ωB97M-V//ωB97X-D3(BJ) run on electron-impact ion-pair formation from gas-phase La(CF3)2 yielding rearranged La(CF3)⁺ and the CF3⁻ anion (remark: not checked against measurements; the neutral has a lower form) finished: 0 K thermochemical threshold energy = 5.35 eV
CCSD(T)//ωB97X-D3(BJ) run on the gas-phase dissociative ionization e⁻ + Hf(NCO)2 → Hf(NCO) + NCO⁺ + 2 e⁻ (remark: not checked against measurements) finished: 0 K thermochemical threshold energy = 17.08 eV
PBE0-D3(BJ)//ωB97X-D3(BJ) run on gas-phase dissociative electron attachment e⁻ + AlMe3(thf) → AlMe3⁻ + THF, thf: tetrahydrofuran (remark: not checked against measurements) finished: 0 K thermochemical threshold energy = 0.92 eV
B2GP-PLYP-D3(BJ)//ωB97X-D3(BJ) run on gas-phase dissociative electron attachment e⁻ + SeHEt → SeH + C2H5⁻ (remark: not checked against measurements) finished: 0 K thermochemical threshold energy = 2.89 eV
r2SCAN-D4//ωB97X-D3(BJ) run on gas-phase dissociative electron attachment e⁻ + Me2NNH2 → NMe2 + NH2⁻, parent molecule: 1,1-dimethylhydrazine (remark: not checked against measurements) finished: 0 K thermochemical threshold energy = 1.71 eV
ωB97M-V//ωB97X-D3(BJ) run on dissociative ionization of gas-phase MoO2F2 by electron impact to give MoO2F⁺ + F + 2e⁻ (remark: not checked against measurements) finished: 0 K thermochemical threshold energy = 15.19 eV
PBE0-D3(BJ)//ωB97X-D3(BJ) run on the gas-phase dissociative electron attachment e⁻ + SiClI2 → SiClI⁻ + I (remark: not checked against measurements) finished: 0 K thermochemical threshold energy = 0.09 eV
ωB97M-V//ωB97X-D3(BJ) run on the gas-phase dissociative electron attachment e⁻ + Si(SiH3)F2 → Si(SiH3)F + F⁻ (remark: not checked against measurements) finished: 0 K thermochemical threshold energy = 1.93 eV
PBE0-D3(BJ)//ωB97X-D3(BJ) run on gas-phase ion-pair formation e⁻ + CoMe(CO)2 → CoMe(CO)⁻ + CO⁺ + e⁻ (remark: not checked against measurements) finished: 0 K thermochemical threshold energy = 13.86 eV
CCSD(T)//ωB97X-D3(BJ) run on the gas-phase dissociative electron attachment e⁻ + RuF → Ru⁻ + F (remark: not checked against measurements; includes a large, rough spin-orbit shift; an atom's spin-orbit lowering may be too small) finished: 0 K thermochemical threshold energy = 3.23 eV
ωB97M-V//ωB97X-D3(BJ) run on the gas-phase dissociative electron attachment e⁻ + BMe2(CH2tBu) → BMe2 + CH2tBu⁻ (remark: not checked against measurements) finished: 0 K thermochemical threshold energy = 4.20 eV
PBE0-D3(BJ)//ωB97X-D3(BJ) run on the gas-phase dissociative ionization e⁻ + Zn(acac) → Zn⁺ + acac + 2 e⁻, acac: acetylacetonato (remark: not checked against measurements) finished: 0 K thermochemical threshold energy = 11.00 eV
B2GP-PLYP-D3(BJ)//ωB97X-D3(BJ) run on gas-phase dissociative ionization e⁻ + Hmmp → CH3OCH2C(CH3)2 + OH⁺ + 2 e⁻, parent molecule: 1-methoxy-2-methyl-2-propanol (remark: this method's mean absolute error is over its lab check's limit) finished: 0 K thermochemical threshold energy = 16.97 eV
ωB97M-V//ωB97X-D3(BJ) run on the gas-phase dissociative electron attachment e⁻ + As(NCO)3 → As(NCO)2 + NCO⁻ (remark: not checked against measurements) finished: 0 K thermochemical threshold energy = -0.24 eV
B2GP-PLYP-D3(BJ)//ωB97X-D3(BJ) run on F-loss channel forming CHF2⁻ in DEA to gaseous CHF3 (remark: not checked against measurements) finished: 0 K thermochemical threshold energy = 4.72 eV
B2GP-PLYP-D3(BJ)//ωB97X-D3(BJ) run on gas-phase ion-pair formation e⁻ + SiMe2I → SiMe2⁺ + I⁻ + e⁻ (remark: not checked against measurements) finished: 0 K thermochemical threshold energy = 7.14 eV